[ωB97M-V//ωB97X-D3(BJ)] reaction CoBr3⁺(g, rearranged) → CoBr2(g) + Br⁺(g) (remark: not checked against measurements): 0 K dissociation energy = 3.22 eV
[ωB97M-V//ωB97X-D3(BJ)] the gas-phase dissociation WH2F2⁻ → WH2F⁻ + F (remark: not checked against measurements; a ground state's spin is unsure): 0 K dissociation energy = 5.76 eV
[ωB97M-V//ωB97X-D3(BJ)] the gas-phase dissociation SiCl3(NCO)⁺ → SiCl3 + NCO⁺ (remark: not checked against measurements): 0 K dissociation energy = 5.63 eV
[ωB97M-V//ωB97X-D3(BJ)] gas-phase dissociation TeCl(OiPr)⁺ → Te(OiPr)⁺ + Cl (remark: not checked against measurements; the ion is at best metastable): 0 K dissociation energy = 2.65 eV
[ωB97M-V//ωB97X-D3(BJ)] gas-phase dissociation TaO(OMe)⁺ → Ta(OMe)⁺ + O (remark: not checked against measurements; a ground state's spin is unsure): 0 K dissociation energy = 7.30 eV
[ωB97M-V//ωB97X-D3(BJ)] gas-phase bond cleavage in Nb(O)H2⁻ yielding NbH2 + O⁻ (remark: not checked against measurements; unsure, as CCSD(T) disagrees): 0 K dissociation energy = 7.71 eV
[ωB97M-V//ωB97X-D3(BJ)] gas-phase dissociation Ga(C5Me5)Me⁺ → Ga(C5Me5) + CH3⁺ (remark: not checked against measurements): 0 K dissociation energy = 5.25 eV
[ωB97M-V//ωB97X-D3(BJ)] gas-phase bond cleavage in MoOBr4⁻ yielding MoBr4 + O⁻ (remark: not checked against measurements; unsure, as CCSD(T) disagrees): 0 K dissociation energy = 7.53 eV
[ωB97M-V//ωB97X-D3(BJ)] gas-phase dissociation GaCl2(Me-amd)⁺ → GaCl2 + Me-amd⁺ (rearranged), Me-amd: N,N'-dimethylacetamidinato (remark: not checked against measurements): 0 K dissociation energy = 4.06 eV
[ωB97M-V//ωB97X-D3(BJ)] gas-phase dissociation SiEtF2⁺ → SiF2 + C2H5⁺ (remark: not checked against measurements): 0 K dissociation energy = 2.08 eV
[ωB97M-V//ωB97X-D3(BJ)] gas-phase dissociation Hf(OMe)4(NCMe)⁺ → Hf(OMe)3(NCMe)⁺ + OCH3, NCMe: acetonitrile (remark: not checked against measurements): 0 K dissociation energy = 0.94 eV
[ωB97M-V//ωB97X-D3(BJ)] gas-phase dissociation SnMe(NH2)⁻ → Sn(NH2) + CH3⁻ (remark: not checked against measurements): 0 K dissociation energy = 2.74 eV